Computed values

We ran DFT (PBEsol) on Ba3TaNbO8 [No. 160] (remark: doubtful) and found that its mh* (harmonic average over directions) is 2.207 m₀.
We ran DFT (PBEsol) on SnSi3Ge2N8 [No. 6] (remark: doubtful) and found that its mh* (harmonic average over directions) is 2.005 m₀.
When RbNaO2 [No. 59] is calculated with DFT (PBEsol) (remark: doubtful), the mh* (harmonic average over directions) is 3.261 m₀.
We ran LAK on NbV3O10 [No. 6] (remark: doubtful) and found that its mh* (harmonic average over directions) is 4.647 m₀.
When SnPb5O8 [No. 94] is calculated with DFT (PBE) (remark: doubtful), the mh* (harmonic average over directions) is 1.089 m₀.
We ran DFT (PBE) on LuInAl2O6 [No. 146] and found that its mh* (harmonic average over directions) is 2.266 m₀.
We ran PBEsol+D3 on In4AlAs2P2Sb [No. 5] and found that its mh* (harmonic average over directions) is 0.094 m₀ and its alloy formation enthalpy from the I-4 parent compounds In4AlP4Sb and In4AlAs4Sb is 0.741 meV/atom.
When ZrSnSSe3 [No. 8] is calculated with PBE+D3(BJ), the mh* (harmonic average over directions) is 0.393 m₀.
When GaAlSe3 [No. 8] is calculated with DFT (PBEsol), the mh* (harmonic average over directions) is 0.721 m₀.
We ran DFT (PBEsol) on CsPbBr2Cl [No. 123] and found that its mh* (harmonic average over directions) is 0.141 m₀, its G_Hill is 9.23 GPa, its E_VRH is 24.41 GPa, its highest Γ-point phonon frequency of the simulation cell is 122.3 cm-1, its VRH Poisson's ratio is 0.323 and its polycrystalline P-wave velocity is 2.775 km s⁻¹.
We ran r²SCAN+D3(BJ) on a nanosheet of SnSSe [No. 156] (5-layer) and found that its mh* (harmonic average over directions) is 0.471 m₀.
We ran PW91 on Cd4Zn4Se3Te5 [No. 6] and found that its mh* (harmonic average over directions) is 0.177 m₀.